Simulation summary

## interstitial H near the interface of SiO2 on relaxed Si0.5Ge0.5(001), depth 8.6 Å in Si0.5Ge0.5 (interface 1), 2-fold Si coordination for q = +1, 1-fold for q = -1
HSE06 results
remark: one site in one model; shallow levels aren't counted
charge state with minimum formation energy at the Si0.5Ge0.5 VBM: 1 e
thermodynamically stable charge state at EF = E_CBM in Si0.5Ge0.5: -1 e